Relaxed structures from a DFT study of these cases:
- the sublimation Pt2(CO)2Cl4(s) → Pt2(CO)2Cl4(g); molecular crystal
- the sublimation 1/2 Pt2(CO)2Cl4(s) → PtCCl2O(g); molecular crystal
- gaseous Pt2(CO)2Cl4 in the saturated vapor over solid Pt2(CO)2Cl4; molecular crystal
- gaseous PtCCl2O in the saturated vapor over solid Pt2(CO)2Cl4; molecular crystal
- gaseous PtCCl2O, the monomer of Pt2(CO)2Cl4

They can include metastable forms, forms that only their symmetry keeps from distorting, and reference structures, such as a clean host or a free molecule. Many lattices were held, and may come from another functional.

The crystal (Pt2(CO)2Cl4), relaxed in rev-vdW-DF2 with the lattice free:
{"group": "P4_2/m", "cell": {"a": 10.785, "c": 3.685}, "sites": [["C", "4j", 0.1226, 0.7865, 0.5], ["Cl", "4j", 0.1059, 0.3978, 0.5], ["Cl", "4j", 0.3256, 0.61, 0.5], ["O", "4j", 0.1065, 0.1305, 0], ["Pt", "4j", 0.114, 0.6174, 0.5]]}

A free molecule (2 C, 4 Cl, 2 O and 2 Pt atoms), relaxed in rev-vdW-DF2:
10
pbc="F F F"
O 3.187 -2.054 -2.081
O -2.979 2.739 1.525
Cl -0.462 -1.947 -2.972
Cl 0.574 2.319 2.671
C 2.156 -1.744 -1.671
C -2.064 2.047 1.425
Cl -1.607 -0.603 -0.197
Cl 1.285 -0.46 1.059
Pt 0.51 -1.252 -1.032
Pt -0.6 0.954 1.273

A free molecule (2 C, 4 Cl, 2 O and 2 Pt atoms), relaxed in rev-vdW-DF2:
10
pbc="F F F"
O 2.984 -2.744 -1.466
O -3.193 2.024 2.072
Cl -0.575 -2.37 -2.612
Cl 0.466 1.992 2.929
C 2.068 -2.05 -1.386
C -2.16 1.733 1.653
Cl -1.29 0.453 -1.079
Cl 1.609 0.649 0.152
Pt 0.6 -0.957 -1.263
Pt -0.51 1.27 1.001

A free molecule (1 C, 2 Cl, 1 O and 1 Pt atoms), relaxed in rev-vdW-DF2:
5
pbc="F F F"
O 1.028 1.773 -0.727
Cl 0.388 -2.195 -1.167
Cl -1.538 0.212 1.98
C 0.481 0.83 -0.34
Pt -0.359 -0.62 0.254
